Computed values

VZnO3 (space group Cmcm), (010) surface plane, 20.3 Å thick
functional: PBEsol
electron affinity: 4.68 eV

Th2Pb2IBr11 (space group P1)
functional: PBEsol
mean electronic relative permittivity: 4.530
long-wavelength refractive index (mean over directions): 2.128

Zr3MgN (space group Cmcm), point defect Mo_Zr (15-fold site), sublattice concentration 1/18
functional: r²SCAN+D3(BJ)-ATM
density of states within about 0.4 eV of the Fermi level: 0.596 states/eV per atom

CoAuS2 (space group R-3m), (10-10) surface plane, 4.8 Å thick
functional: HSE06
remark: doubtful
net moment: 0.07 μB/atom

AuV (space group P4/nmm), neutral point defect O_i, cell size N_atoms = 32
functional: r²SCAN+D3(BJ)
density of states within about 0.4 eV of the Fermi level: 0.937 states/eV per atom

NbAgCs2Se4 (space group Fddd), point defect Ti_Nb, sublattice concentration 1/4
functional: r2SCAN
largest spin moment on one atom: 0.111 μB

RbNaMgO2 (space group C2/c), (001) surface, 4.6 Å film
functional: PBEsol
surface energy: 0.67 J/m2

Zn2Hg2S3Se (space group Cm), (010) surface plane, 8.0 Å thick
functional: HSE06
calculated smallest direct gap: 2.370 eV

B2 CuPd, point defect Sn_Cu, sublattice concentration 1/16
functional: MS1
density of states within about 0.4 eV of the Fermi level: 0.692 states/eV per atom

Co7Fe (space group P-6m2), (11-20) surface plane, 3.7 Å thick
functional: r2SCAN
remark: doubtful: the cells may differ in a second way, such as a distortion that only some of them made, so their differences needn't come from the stated change
surface energy: 2.47 J/m2

Ti4TaAl5 (space group P4/mmm)
functional: PBEsol
density of states within about 0.2 eV of the Fermi level: 0.812 states/eV per atom
shear modulus (Hill average): 74.84 GPa
Young's modulus (Hill average): 188.2 GPa
elastic constant C11: 241.8 GPa
elastic constant C12: 55.29 GPa
elastic constant C13: 95.55 GPa

AuSc5Mg4 (space group P4/mmm), point defect Ag_Mg (8-fold site), sublattice concentration 1/16
functional: WC
remark: doubtful: it includes the strain energy of another functional's geometry
substitution energy: -0.43 eV

MoV8 (space group I4/mmm), (100) surface plane, 4.5 Å thick
functional: r2SCAN
work function: 3.77 eV

GaNb2Ti2C3 (space group P6_3/mmc)
functional: HSE06
bulk modulus: 211 GPa

Al8GaScN10 (space group Cm)
functional: LAK
calculated band gap: 4.12 eV

Ti9In3O2 (space group P-3m1)
functional: mBEEF
density of states within about 0.4 eV of the Fermi level: 0.997 states/eV per atom

La2Ni2GeAs (space group Amm2)
functional: r2SCAN
density of states within about 0.4 eV of the Fermi level: 0.651 states/eV per atom

RhMg2 (space group P-62m), point defect In_Mg (12-fold site), sublattice concentration 1/18
functional: r2SCAN
density of states within about 0.4 eV of the Fermi level: 0.331 states/eV per atom

CuPd2Pt (space group Cmcm), (010) surface plane, 7.7 Å thick
functional: PBEsol
remark: doubtful
density of states within about 0.2 eV of the Fermi level: 1.439 states/eV per atom

ZnScLa2 (space group P4mm), neutral point defect V_Zn, cell size N_atoms = 32
functional: r2SCAN
density of states within about 0.4 eV of the Fermi level: 1.248 states/eV per atom

La2CaSi2 (space group P4/mbm), neutral point defect V_Si, cell size N_atoms = 30
functional: r2SCAN
density of states within about 0.4 eV of the Fermi level: 0.481 states/eV per atom

Cd4Pt2Sr (space group P4_2/mnm), neutral point defect V_Sr, cell size N_atoms = 28
functional: MS-PBEl
density of states within about 0.4 eV of the Fermi level: 0.369 states/eV per atom

Fe2Ti4As3 (space group Amm2)
functional: v2-sregTM
density of states within about 0.4 eV of the Fermi level: 0.695 states/eV per atom
spin polarisation near the Fermi level: -14.05 %
largest spin moment on one atom: 1.725 μB

ZrGa2Al (space group I-4m2), (100) surface, 5.8 Å film
functional: PBEsol
surface energy: 1.80 J/m2

GaIn2P3 (space group Pmn2_1), point defect Zn_Ga, sublattice concentration 1/4
functional: LDA
remark: doubtful: it includes the strain energy of another functional's geometry
substitution energy: 0.85 eV

Bi3Sb5O14 (space group P1)
functional: r2SCAN
remark: doubtful: the cell and its end members may not have kept one structure
energy of mixing from Bi4O7 and Sb4O7 in the P-1 structure: 25.23 meV/atom

Mo2SSe3 (space group Pmc2_1), free-standing 2D crystal, 1L
functional: optB86b-vdW
remark: doubtful
electron affinity: 4.18 eV

Nb2Cs5S4Br9 (space group Immm), neutral point defect V_Nb, 40-atom supercell, referenced to the pure elements
functional: HSE06
defect formation energy: 6.23 eV

SnAgSb (space group F-43m), (110) surface plane, 11.9 Å thick
functional: PBEsol
surface energy: 0.54 J/m2

YKSiS4 (space group P2_1), point defect Hf_Y, sublattice concentration 1/4
functional: r²SCAN+D3(BJ)
substitution energy: 2.88 eV

CuCo2Nb2 (space group P4/mbm)
functional: HSE06
energy of formation: 0.19 eV/atom

NbZnF6 (space group P312), neutral point defect Ar_i, cell size N_atoms = 24
functional: r2SCAN
density of states within about 0.4 eV of the Fermi level: 0.551 states/eV per atom